DFT results

Task: estimate the r2SCAN+rVV10 result for t-phase Hf₀.₅Zr₀.₅O₂ (space group P42/nmc) with 6.25 cation% Mg and 12.5 cation% Ta (stress-free, one quasi-random Hf13Zr13Ta4Mg2O64 cell) (remark: the tetragonal cell is distorted, and is tetragonal only on average).
Answer: ECN of Mg 4.8, mean Mg bond length 2.059 Å, ECN of O 3.2 and mean O bond length 2.113 Å